Compound	Space group	System	Method	Remark	Result
Bi₃Sc₂SbTe₉	#8	substitutional Zr impurity at the Bi site (site 1 of 3), x_Zr = 16.7%	SCAN	-	net spin moment of the cell 1 μB; largest spin moment on one atom 0.561 μB
MgLa2Ge2	P4/mbm	neutral Mg vacancy, 30-atom cell	r²SCAN	-	mean outward shift of the defect site's first shell of neighbours 0.088 Å; largest shift of a host atom 0.090 Å
sodium bifluoride	#58	-	r²SCAN	-	calculated widest gap near the Fermi level 8.166 eV; calculated gap between filled and empty levels 8.166 eV
cesium tin fluoride (010)	#62	6.8 Å thick	HSE	-	calculated smallest direct gap 3.597 eV
CoTi₃	#44	-	GGA-PBEsol	without LO-TO splitting	highest zone-center phonon 256 cm⁻¹
Si₈CGe₇	#8	neutral Si vacancy (site 5 of 6), 32-atom supercell	GFN1-xTB (tight binding)	-	calculated gap between filled and empty levels 0.000 eV
GaZn₂Ti₃ (110)	#123	7.9 Å thick	r²SCAN	-	work function 4.04 eV
IrNb (100)	#51	13.7 Å thick	rev-vdW-DF2	doubtful: it includes the strain energy of another functional's geometry	surface energy 2.53 J/m²
W₂O₃IBr₃	#8	-	r2SCAN+rVV10	-	calculated band gap 0.00 eV
RhPdSe₃ (101̄0)	#148	7.3 Å thick	HSE	-	density of states within about 0.2 eV of the Fermi level 0.285 states/eV per atom
RuTl₂Cl₂Br₄ (001)	#12	11.7 Å thick	r²SCAN	-	mean distance to the nearest neighbour 2.621 Å; distance between the film's outermost nuclei 9.184 Å; shortest distance between two atoms 2.277 Å
V₅Se₄	#87	substitutional Cu impurity at the vanadium site (7-fold site), substitution level 1/15	PET-MAD-S 1.6 (machine-learned potential)	-	substitution energy 0.79 eV